DFT results

ZnMg3S4 (space group R-3m, no. 166)
functional: DFT-PBEsol
ΔE_f: -1.25 eV atom⁻¹

Nb3TaBC3 (space group Cm, no. 8)
functional: WC
remark: doubtful: it includes the strain energy of another functional's geometry
ΔE_f: -0.24 eV atom⁻¹